silicon, selenium–tellurium defect pair (Se(Si)–Te(Si)), charge +1, spin 1/2, about C3v symmetry, nucleus: Si with 3 Si at 2.33 to 2.35 Å and 1 Te at 2.57 Å, 4.83 Å from the atom with the most spin, mean of 3 alike by PBEsol on HSE06 geometries (remark: probably depends on the cell's size; sensitive to the k-mesh) => N↑ − N↓ in the atom's Voronoi cell 0.015 electrons